Computed values

Crystal & Symmetry & Case & Functional & Remark & Result \\
\hline
NbMoN$_{2}$ & P6$_{3}$/mmc, No. 194 & +3% biaxial strain parallel to (0001) & WC & - & DOS within ~0.2 eV of E$_{F}$ 0.374 states/eV per atom \\
MgCu2 & I4/mmm & - & DFT (PBEsol) & - & DOS within ~0.2 eV of E$_{F}$ 0.335 states/eV per atom; Fermi velocity averaged over the Fermi surface 9.850 10⁵ m/s \\
CoNiGeSi & Pmn2$_{1}$, No. 31 & - & r2SCAN meta-GGA & - & DOS within ~0.2 eV of E$_{F}$ 0.315 states/eV per atom \\
YNbCS & R3m, No. 160 & - & r2SCAN meta-GGA & - & DOS within ~0.2 eV of E$_{F}$ 0.246 states/eV per atom; Fermi velocity averaged over the Fermi surface 3.193 10⁵ m/s \\
CuZnO$_{2}$ & P3m1, No. 156 & - & SCAN & - & DOS within ~0.2 eV of E$_{F}$ 0.629 states/eV per atom; Fermi velocity averaged over the Fermi surface 2.269 10⁵ m/s \\
SnSi$_{2}$ & P6/mmm, No. 191 & - & DFT (PBE) & - & DOS within ~0.2 eV of E$_{F}$ 0.561 states/eV per atom; Fermi velocity averaged over the Fermi surface 10.87 10⁵ m/s; energy difference ΔE with respect to the I$\bar{4}$m2 phase 283.5 meV/atom \\
NbAg2 & I4/mmm & at 9 GPa & WC & - & DOS within ~0.2 eV of E$_{F}$ 0.647 states/eV per atom; Fermi velocity averaged over the Fermi surface 5.779 10⁵ m/s \\
Zr$_{3}$SiO$_{4}$ & Imm2, No. 44 & - & DFT (PBEsol) & - & DOS within ~0.2 eV of E$_{F}$ 0.342 states/eV per atom \\
VWS₂Se₂ & P3m1 & - & DFT-LDA & - & DOS within ~0.2 eV of E$_{F}$ 0.498 states/eV per atom; spin polarization P close to the Fermi level -14.15 %; largest on-site spin moment 0.365 μB \\
Fe$_{2}$CoMn & R3m, No. 160 & - & DFT (PBEsol) & doubtful & DOS within ~0.2 eV of E$_{F}$ 1.405 states/eV per atom; Fermi velocity averaged over the Fermi surface 2.451 10⁵ m/s; spin polarization P close to the Fermi level -7.53 %; largest on-site spin moment 2.269 μB \\
PtCu$_{6}$ & R$\bar{3}$m, No. 166 & -2% biaxial strain parallel to (0001) & DFT (PBEsol) & - & DOS within ~0.2 eV of E$_{F}$ 0.320 states/eV per atom; strain energy per atom 11.59 meV/atom; mean in-plane normal stress in the tension-positive convention -8.019 GPa \\
VWO$_{5}$ & I4mm, No. 107 & under 2.5 GPa pressure & r2SCAN meta-GGA & - & DOS within ~0.2 eV of E$_{F}$ 0.310 states/eV per atom \\